Computed values

compound & case & functional & remark & Φ (with adsorbate) [eV] \\
\hline
O(2×2)/Ru(0001) surface with hcp-site O at 1/4 ML coverage & intact adsorbed AlMe2(OiPr), coverage 0.99 per nm² & r2SCAN on r2SCAN+rVV10 geometries & - & 4.94 \\
Mo(110) with half a monolayer of O adsorbed at three-fold hollows in a (2×1) pattern & intact adsorbed MeSO3H, coverage 0.89 per nm² & r2SCAN on r2SCAN+rVV10 geometries & at best metastable, as a reacted form is lower & 4.90 \\
p(2×2)-O/Ir(111) (0.25 ML, fcc hollow) & intact adsorbed CF2, coverage 0.98 per nm² & r2SCAN on r2SCAN+rVV10 geometries & at best metastable, as a reacted form is lower & 5.56 \\